Simulation summary

| Crystal | Symmetry | Functional | Calculated band gap E$_g$ [eV] |
|---|---|---|---|
| tetragonal CuAl$_2$AsSe$_2$ | I$\bar{4}$m2 | evGW0@r2SCAN | 1.6 |